Calculated properties

Compound  Symmetry  Theory  Result  expt.
O11Ru2Ti3  C2/c  r2SCAN  ρ 5.16 g/cm³; E_hull (compound itself excluded from the hull) 17 meV/atom; E_coh 5.92 eV atom⁻¹  -
CdNb2Ru4Sn  I41/amd  r2SCAN+rVV10  ρ 10.85 g/cm³; E_hull (compound itself excluded from the hull) -33 meV/atom; E_coh 5.94 eV atom⁻¹  -
Cl2OSr2  Ibam  r2SCAN  ρ 3.49 g/cm³; E_hull (compound itself excluded from the hull) 32 meV/atom; E_coh 4.71 eV atom⁻¹  -
FeO24Rh15  Pc  r2SCAN+U  ρ 8.12 g/cm³; E_hull (compound itself excluded from the hull) 8 meV/atom  -
copper(I) sulfate  Fddd  r2SCAN+U  ρ 4.24 g/cm³; E_hull (compound itself excluded from the hull) 39 meV/atom  density 3.605 g/cm³
silver  I-43d  r2SCAN  ρ 10.23 g/cm³; E_hull (compound itself excluded from the hull) 32 meV/atom; E_coh 2.84 eV atom⁻¹; DOS at EF 0.31 per eV per atom  Ag (Fm-3m): density 10.49 g/cm³ (at STP), cohesive energy 2.95 eV per atom (0 K)
Ba2S3Zn  Pnma  r2SCAN  ρ 4.49 g/cm³; E_hull (compound itself excluded from the hull) -15 meV/atom; E_coh 4.35 eV atom⁻¹  density 4.5 g/cm³ (orthorhombic, experimental)
Nb2VGa2  P4/mbm  r2SCAN+rVV10  ρ 7.86 g/cm³; E_hull (compound itself excluded from the hull) 51 meV/atom; E_coh 5.24 eV atom⁻¹; DOS at EF 0.42 per eV per atom  -
Cu3S2Te  Imm2  r2SCAN  ρ 5.44 g/cm³; E_hull (compound itself excluded from the hull) 19 meV/atom; E_coh 3.52 eV atom⁻¹; DOS at EF 0.82 per eV per atom  -
BaO8Ru2  Fddd  r2SCAN  ρ 4.47 g/cm³; E_hull (compound itself excluded from the hull) 52 meV/atom; E_coh 4.71 eV atom⁻¹  -
AgBiTe2  R3m  r2SCAN  ρ 7.09 g/cm³; E_hull (compound itself excluded from the hull) 38 meV/atom  AgBiTe2 (phase not stated): density 8.14 g/cm³ (X-ray density)
V2ZnC  P63/mmc  r2SCAN  ρ 6.31 g/cm³; E_hull (compound itself excluded from the hull) 6 meV/atom; E_coh 5.04 eV atom⁻¹; DOS at EF 0.42 per eV per atom  -